Simulation summary

AlGaAu2Sr (#119) was studied in PBEsol, where its atomic volume equals 21 Å³ per atom.
Within PBEsol, TiCu2MgTe4 (#82) (remark: doubtful) is found to have a me* of 0.73 m_e.
Within PBEsol, BaLa4Y4 (I4/mmm) is found to have a calculated electronic band gap of 0.0 eV.
In4Pd2CaSrSi2 (#5) was studied in PBEsol, where its E_form equals -0.5 eV per atom.
BiYK2S4 (#10) was studied in vdW-DF3-opt1, where its calculated direct gap Eg,dir equals 2.205 eV.
Within r²SCAN+rVV10, CO2 (#167) (pressurized to 0.5 GPa) is found to have a me* of 0.70 m_e.
Within PET-OMat-S (machine-learned potential), MnMo2Hf (#216) (remark: without LO-TO splitting) is found to have a highest phonon wavenumber at q = 0 (without LO–TO splitting) of 217 cm^-1.
Within rVV10, C6H4Te4 (#14) (remark: doubtful: the gap is so narrow that the bands may be inverted) is found to have a mh* (harmonic average over directions) of 0.689 m_e.
GaNiPdHf (#216) (in the TiPdNiGa lattice) was studied in MS-B86bl, where its calculated electronic band gap equals 0.0 eV.
Within r2SCAN, Pt5SnSb (P4/mmm) (at 3 GPa) is found to have an atomic volume of 17 Å³ per atom.
ScBiSe3 (P-1) was studied in PBEsol, where its E_form equals -1.0 eV per atom.
Within mTASK, Y4N3 (R-3m) (at 4 GPa) is found to have a calculated electronic band gap of 0.0 eV.
FeMoV (#129) was studied in PBEsol, where its ρ equals 8.611 g/cm^3, its average nearest-neighbor distance equals 2.540 Å, its lattice parameter along the a axis equals 2.994 Å, its unit-cell edge length c equals 8.720 Å and its ⟨dNN⟩ (Mo site, 8-fold coordination) equals 2.641 Å.
Cu2AgIn4 (R-3m) was studied in LDA, where its mean density of states in a window of roughly ±0.2 eV centred on EF equals 0.344 states/eV per atom.
InSeO3H (#2) was studied in r2SCAN, where its E_form equals -0.9 eV per atom.
VSeS (#6) was studied in r²SCAN+D3(BJ), where its E_form equals -1.0 eV per atom.
AlInZn3Se6 (#146) ((0001) in-plane biaxial strain of +3%, no out-of-plane cell relaxation) was studied in HSE06, where its energy at which optical absorption first reaches 10 per micrometre equals 3.596 eV, its reflectivity R(λ = 589 nm) equals 19.25 %, its refractive index at 589 nm equals 2.563, its k (589 nm) equals 0.005, its refractive index at 193 nm equals 2.273 and its k (193 nm) equals 1.508.
Within PBEsol, CoSr2N2O8 (#12) is found to have a largest atomic spin magnetic moment of 0.871 μ_B.
SbIr7 (#225) was studied in HSE06, where its atomic volume equals 15 Å³ per atom.
Within HISS, Mo4VSTe9 (Cm) is found to have a calculated electronic band gap of 0.0 eV.
NiFeCe2N (#123) was studied in r2SCAN (remark: without LO-TO splitting), where its highest phonon wavenumber at q = 0 (without LO–TO splitting) equals 874 cm^-1.
Within GAM, TiWSi3C5 (#156) is found to have a mean density of states in a window of roughly ±0.2 eV centred on EF of 0.330 states/eV per atom.
RhZnCl6 (#148) was studied in r2SCAN, where its mean density of states in a window of roughly ±0.2 eV centred on EF equals 0.686 states/eV per atom.
Ta3PdSi3 (C2/m) was studied in r2SCAN, where its ρ equals 11.43 g/cm^3, its average nearest-neighbor distance equals 2.452 Å, its lattice parameter along the a axis equals 10.02 Å, its b lattice parameter equals 3.659 Å, its unit-cell edge length c equals 12.47 Å and its conventional unit-cell parameter β equals 111.2 degrees.